Calculated properties

DFT-r2SCAN run on Hf1 O4 Zr1 in #2, Si_Hf defect, ordered alloy finished: shortest Si–O bond length, q = +4 = 1.68 angstrom, off-center distance of the Si dopant, charge state +4 = 0.58 angstrom, shortest Si–O bond length, q = +3 = 1.71 angstrom, off-center distance of the Si dopant, charge state +3 = 0.44 angstrom, shortest Si–O bond length, q = +2 = 1.65 angstrom, off-center distance of the Si dopant, charge state +2 = 0.62 angstrom
DFT-r2SCAN run on bixbyite Dy2O3, Si on Dy's site, on the 24d site with 6 O neighbours at a mean 2.28 Å (remark: this charge state isn't settled) finished: shortest Si–O bond length, q = +1 = 1.69 angstrom, off-center distance of the Si dopant, charge state +1 = 0.36 angstrom, shortest Si–O bond length, q = 0 = 1.67 angstrom, off-center distance of the Si dopant, charge state 0 = 0.38 angstrom, shortest Si–O bond length, q = -2 = 1.73 angstrom, off-center distance of the Si dopant, charge state -2 = 1.09 angstrom